First-principles data

| crystal | case | theory | remark | net growth per cycle of ruthenium at a deposition temperature of 400 °C [atoms/nm²] |
|---|---|---|---|---|
| thermal ALD of Ru on Ru(0001) from Ru(CH2CHCH2)2(cod), then HI, then H2 | doses: 10 Pa for 2 s then 100 Pa for 10 s then 100 Pa for 10 s, with 5 s purges, cod: 1,5-cyclooctadiene | a mean-field microkinetic model on r2SCAN+rVV10//rev-vdW-DF2 (worse than guessing on published processes) | this model missed its lab check; the model has no sink for the precursor's carbon, so any that stays limits growth; self-limited growth, with solid C favoured | 0.47 |